- amorphous Al38Sn35In27 oxide: r²SCAN+rVV10 (remark: a learned potential made the glass; this method failed its lab check; its conductivities tend to be low) thermal conductivity at 600 K from Allen-Feldman theory 0.966 W/(m K)
- amorphous S50Ge27Te23: r²SCAN+rVV10 (remark: a learned potential made the glass; this method failed its lab check; its conductivities tend to be low) thermal conductivity at 600 K from Allen-Feldman theory 0.159 W/(m K)
- amorphous Zn46Si30Ga24 oxide: r²SCAN+rVV10 (remark: a learned potential made the glass; this method failed its lab check; its conductivities tend to be low) thermal conductivity at 100 K from Allen-Feldman theory 0.415 W/(m K), thermal conductivity at 150 K from Allen-Feldman theory 0.533 W/(m K), thermal conductivity at 200 K from Allen-Feldman theory 0.608 W/(m K), thermal conductivity at 250 K from Allen-Feldman theory 0.658 W/(m K), thermal conductivity at 400 K from Allen-Feldman theory 0.741 W/(m K), thermal conductivity at 500 K from Allen-Feldman theory 0.769 W/(m K)
- amorphous Hf54Zr46 oxynitride with 50% N: r²SCAN+rVV10 (remark: a learned potential made the glass; this method failed its lab check; its conductivities tend to be low) thermal conductivity at 100 K from Allen-Feldman theory 0.427 W/(m K), thermal conductivity at 150 K from Allen-Feldman theory 0.592 W/(m K), thermal conductivity at 200 K from Allen-Feldman theory 0.717 W/(m K), thermal conductivity at 250 K from Allen-Feldman theory 0.808 W/(m K), thermal conductivity at 400 K from Allen-Feldman theory 0.955 W/(m K), thermal conductivity at 500 K from Allen-Feldman theory 1.00 W/(m K)
- amorphous Al27.7Si14.9O29.9N27.6: r²SCAN+rVV10 (remark: a learned potential made the glass; this method failed its lab check; its conductivities tend to be low) thermal conductivity at 600 K from Allen-Feldman theory 1.77 W/(m K)
- amorphous Si70H30 at 1.919 g/cm³: r²SCAN+rVV10 (remark: a learned potential made the glass; this method failed its lab check; its conductivities tend to be low) thermal conductivity at 600 K from Allen-Feldman theory 0.524 W/(m K)
- amorphous HfO2–ZrO2–La2O3 (54.5 mol% HfO2, 40.8 mol% ZrO2, 4.7 mol% La2O3): r²SCAN+rVV10 (remark: a learned potential made the glass; this method failed its lab check; its conductivities tend to be low) thermal conductivity at 600 K from Allen-Feldman theory 1.00 W/(m K)
- amorphous GeO2–TiO2–Nb2O5–HfO2 (46.4 mol% GeO2, 29.8 mol% TiO2, 10.5 mol% Nb2O5, 13.3 mol% HfO2): r²SCAN+rVV10 (remark: a learned potential made the glass; this method failed its lab check; its conductivities tend to be low) thermal conductivity at 100 K from Allen-Feldman theory 0.394 W/(m K), thermal conductivity at 150 K from Allen-Feldman theory 0.529 W/(m K), thermal conductivity at 200 K from Allen-Feldman theory 0.622 W/(m K), thermal conductivity at 250 K from Allen-Feldman theory 0.690 W/(m K), thermal conductivity at 400 K from Allen-Feldman theory 0.807 W/(m K), thermal conductivity at 500 K from Allen-Feldman theory 0.847 W/(m K)